Calculations on the (001) surface of Y2FeGa8 (space group P4/mmm) (ending in YGa over 2 Ga and YGa) with r²SCAN yield a work function of 3.0 eV.
Calculations on the V(In)–S(As) center in CuAu-I ordered As2GaIn (space group P-4m2) (compositionally ordered alloy) with HSE06 (remark: shallow levels aren't counted) yield a highest stable charge of 0 e and a lowest stable charge of -2 e.
Calculations on the (211) surface of SrGeO3 (space group Pm-3m) (ending in half a plane of O over SrGeO, from the bulk band edges) with r²SCAN yield an electron affinity of 5.7 eV.
Calculations on V(Mg) in corundum-type Mg4O9Ta2 (4d (1/3, 2/3, z) with z = 0.02) with r2SCAN with HSE06 band edges yield a unpaired electrons (charge +2) of 0.00, a unpaired electrons (charge +1) of 1, a unpaired electrons (charge 0) of 0.00, a unpaired electrons (charge -1) of 1 and a unpaired electrons (charge -2) of 0.00.
With HSE06, we obtain for Te on Ga's site in Sc3GaTe6 (space group Cmc21) a transition level above valence band (0/-1) of 0.25 eV and a transition level below conduction band (0/-1) of 0.80 eV.
With HSE06, we obtain for the Mg(C)–Ge(C) center in C (space group Fd-3m) (remark: shallow levels aren't counted) a highest stable charge of 1 e and a lowest stable charge of -2 e.
Calculations on the (20-1) surface of RuSi (space group C2/m) (ending in Si over Ru) with r²SCAN yield a tensile surface stress averaged over directions of 0.8 N/m.
With DD-RSH-CAM, we obtain for Li(Mg) in clinoenstatite-type GeMgO3 (Wyckoff 4e, x = 0, y = 0.73, z = 0.25) (remark: further charges may be stable) a transition level above valence band (0/-1) of 2.46 eV and a transition level below conduction band (0/-1) of 4.17 eV.
Calculations on Ba6ZrO8 (space group Fm-3m) with r²SCAN yield an energy of formation of -3.0 eV/atom.
With HSE06, we obtain for a (102) slab of Bi2BrErO4 (space group P4/mmm) (O-terminated, with O and Bi beneath, from the bulk band edges) (remark: 4f levels left out) an electron affinity of 4.0 eV.
Calculations on a chemically disordered alloy of In6W0.5Te0.5O12 (space group R-3) with r²SCAN yield a mean nearest neighbour distances (W–O) of 1.93 Å and a mean nearest neighbour distances (Te–O) of 1.94 Å.
Calculations on a (110) slab of CCr2 (space group Pnnm) (Cr-terminated, with Cr and 2 C beneath) with r²SCAN yield a tensile surface stress averaged over directions of 1.5 N/m.
Calculations on the (100) surface of TiNiSi-type LaPtSn (space group Pnma) (ending in La over Sn) with r²SCAN yield a surface energy of 1.1 J/m2.
With r²SCAN, we obtain for a (010) slab of Ca3N3V (space group Cmcm) (terminated by 3 Ca, with 3 N beneath, from the bulk band edges) an ionization energy of 2.3 eV.
With r2SCAN with HSE06 band edges, we obtain for Al(i) in LuAG (Al5Lu3O12) (under the most favorable growth conditions for the defect) (remark: further charges may be stable) a formation energy with Fermi level in mid gap of 2.00 eV.
With r²SCAN, we obtain for the (010) surface of MnFeAl2 (space group Pmmm) (ending in half a plane of Al over MnFe) a moment within spheres of topmost atoms (Mn) of 3.78 μB and a moment within spheres of topmost atoms (Fe) of 2.24 μB.
With HSE06, we obtain for V(La) in AgLa3Se7Si (space group P6_3) a transition level above valence band (-1/-3) of 0.83 eV and a transition level below conduction band (-1/-3) of 1.53 eV.
Calculations on the (01-1) surface of C14H18Cu2N2O14 (space group P-1) (ending in H (out of HO) over HO, 2 H, 2 H, O (out of HO) and H) with r2SCAN+rVV10 yield a cleavage energy of 28.8 meV/Å² and a tensile surface stress averaged over directions of 0.2 N/m.
With r²SCAN, we obtain for Mn as a dilute alloying solute in fct FePt (remark: it replaces Fe; with a chemical potential of -0.43 eV for the replaced atom) a heat of solution from its element of -1.04 eV.
With r²SCAN, we obtain for the (10-10) surface of Ba5Ru2O10 (space group P63/mmc) (ending in half a plane of Ba4O2 over 2 O) an outer atoms move out from slab middle (O) of -0.93 Å and an outer atoms move out from slab middle (Ba) of -0.19 Å.
Calculations on MgV4O10 (space group P-1) with r2SCAN+U yield a volume of 12 Å³/atom.
With HSE06, we obtain for Sn on In's site in SrIn2Se4 (space group Fddd) (site 32h at 0.12 0.25 0.49) a transition level above valence band (+1/0) of 1.94 eV, a transition level below conduction band (+1/0) of 0.61 eV, a transition level above valence band (0/-1) of 2.06 eV and a transition level below conduction band (0/-1) of 0.49 eV.
Calculations on a (110) slab of C8H9CoNO6 (space group P-1) (terminated by H (out of HON), with 2 H (out of 3 H), H (out of 3 H), ON (out of HON) and 2 H beneath) with r2SCAN+rVV10 yield a computed gap at face of 1.82 eV.
With r2SCAN+rVV10, we obtain for the (100) surface of zinc-blende MgSe (space group F-43m) (ending in half a plane of Mg over Se) a surface energy of 0.9 J/m2.